DFT results

With rSCAN, we obtain for RhAl3 (#221) (remark: doubtful: it includes the strain energy of another functional's geometry) a formation energy of -0.5 eV atom⁻¹.
With LAK, we obtain for WGeSi (I4mm) (remark: doubtful: it includes the strain energy of another functional's geometry) a formation energy of 0.0 eV atom⁻¹.
Calculations on Al6As2PSb3 (#8) with MACE-MPA-0 (machine-learned potential) yield a formation energy of -0.3 eV atom⁻¹.
Calculations on YSc3O6 (R3) with MACE-MPA-0+D3(BJ) (machine-learned potential) yield a formation energy of -3.7 eV atom⁻¹.
Calculations on Ti3SnSi4S16 (#119) with PET-MAD-S 1.6+D3(BJ) (machine-learned potential) yield a formation energy of -0.9 eV atom⁻¹.
With PBE+D3(BJ), we obtain for ZrSnSe4 (#10) a formation energy of -0.8 eV atom⁻¹.
Calculations on Ga4AlP4Sb (Cm) with r2SCAN+SOC (remark: doubtful: it includes the strain energy of another functional's geometry) yield a formation energy of -0.5 eV atom⁻¹.
Calculations on In6P2SbAs3 (Pm) with DFT-r2SCAN yield a formation energy of -0.3 eV atom⁻¹.
Measurements on NiAl (Pm-3m) find a formation enthalpy of -118.4 kJ/mol. With r2SCAN+rVV10, we obtain for NiAl (#12) (remark: doubtful: it includes the strain energy of another functional's geometry) a formation energy of -0.4 eV atom⁻¹.
With DFT-PBE, we obtain for SiGeO4 (#14) a formation energy of -2.1 eV atom⁻¹.
Calculations on Sr2ZrRuO6 (#87) with DFT-r2SCAN yield a formation energy of -2.9 eV atom⁻¹.
Calculations on Cr2In (#139) with DFT-PBEsol yield a formation energy of 0.3 eV atom⁻¹.